Task: estimate the LDA result for a sheet of 3R-MoSe2 in R3m (4 layers) (remark: doubtful).
Answer: CBM depth below vacuum 4.2 eV

Task: estimate the PBE+D3(BJ) result for a freestanding sheet of yttrium oxyiodide in P4/nmm, #129 (3 layers).
Answer: CBM depth below vacuum 2.8 eV

Q: What does rev-vdW-DF2 give for a freestanding sheet of SnGeSSe in P2_1/m, #11 (1 layer)?
A: The CBM depth below vacuum is 3.9 eV.

Task: estimate the LDA result for the (100) surface plane of IrSbTe in Pca2_1, #29 (12.8 Å film).
Answer: CBM depth below vacuum 4.9 eV

Q: What does LDA give for the (11-20) surface plane of PbSiGe2 in P3m1, #156 (8.3 Å film)?
A: The CBM depth below vacuum is 4.4 eV.

Q: What does HSEsol give for the (100) surface plane of tetragonal indium monotelluride in I4/mcm, #140 (4.3 Å film)?
A: The CBM depth below vacuum is 4.3 eV.

In experiments on Al2O3 (amorphous), the electron affinity is 3 eV.
Q: What does SCAN give for the (11-20) surface plane of aluminum oxide in R3m, #160 (4.5 Å film)?
A: The CBM depth below vacuum is 3.1 eV.

Task: estimate the PW91 result for the (0001) surface plane of lithium silver phosphide Li2AgP in P6_3/mmc, #194 (7.7 Å film).
Answer: CBM depth below vacuum 2.0 eV